{"compound": "gas-phase dissociation Co(CO)(NO)(NMe3) → Co(CO)(NO) + NMe3", "method": "ωB97M-V//ωB97X-D3(BJ)", "remark": "not checked against measurements; spin-contaminated", "bond dissociation energy at 0 K [eV]": 1.25}
{"compound": "the gas-phase dissociation RhCp(vtms)(CO) → Rh(vtms)(CO) + Cp", "system": "vtms: vinyltrimethylsilane", "method": "PBE0-D3(BJ)//ωB97X-D3(BJ)", "remark": "not checked against measurements", "bond dissociation energy at 0 K [eV]": 3.45}
{"compound": "the gas-phase dissociation BMe2(acac) → BMe2 + acac", "system": "acac: acetylacetonato", "method": "B2GP-PLYP-D3(BJ)//ωB97X-D3(BJ)", "remark": "not checked against measurements", "bond dissociation energy at 0 K [eV]": 5.64}
{"compound": "gas-phase dissociation Sc(NEtMe)2(OH) → Sc(NEtMe)(OH) + NEtMe", "method": "ωB97M-V//ωB97X-D3(BJ)", "remark": "not checked against measurements", "bond dissociation energy at 0 K [eV]": 3.71}
{"compound": "gas-phase dissociation SnEt2Cl2 → SnEtCl2 + C2H5", "method": "CCSD(T)//ωB97X-D3(BJ)", "remark": "not checked against measurements", "bond dissociation energy at 0 K [eV]": 2.78}
{"compound": "loss of OAc from Co(OAc)3 to give Co(OAc)2 in the gas phase", "method": "B2GP-PLYP-D3(BJ)//ωB97X-D3(BJ)", "remark": "not checked against measurements", "bond dissociation energy at 0 K [eV]": 1.84}
{"compound": "gas-phase dissociation La(NEtMe)2(OH) → La(NEtMe)(OH) + NEtMe", "method": "ωB97M-V//ωB97X-D3(BJ)", "remark": "not checked against measurements", "bond dissociation energy at 0 K [eV]": 3.44}
{"compound": "gas-phase dissociation CoCp(PH3) → CoCp + PH3", "method": "CCSD(T)//ωB97X-D3(BJ)", "remark": "not checked against measurements; some of this molecule's thresholds have a large triples correction", "bond dissociation energy at 0 K [eV]": 1.60}
{"compound": "the gas-phase dissociation MoCl5(NiPr2) → MoCl4(NiPr2) + Cl", "method": "B2GP-PLYP-D3(BJ)//ωB97X-D3(BJ)", "remark": "not checked against measurements; spin-contaminated", "bond dissociation energy at 0 K [eV]": 0.95}
{"compound": "gas-phase dissociation TeCl(NEt2) → TeCl + NEt2", "method": "ωB97M-V//ωB97X-D3(BJ)", "remark": "not checked against measurements", "bond dissociation energy at 0 K [eV]": 1.90}
{"compound": "gas-phase dissociation Cu(acac)(thf) → Cu(thf) + acac", "system": "acac: acetylacetonato, thf: tetrahydrofuran", "method": "B2GP-PLYP-D3(BJ)//ωB97X-D3(BJ)", "remark": "not checked against measurements", "bond dissociation energy at 0 K [eV]": 4.16}
{"compound": "reaction ReBr5(g) → ReBr4(g) + Br(g)", "method": "CCSD(T)//ωB97X-D3(BJ)", "remark": "not checked against measurements", "bond dissociation energy at 0 K [eV]": 2.00}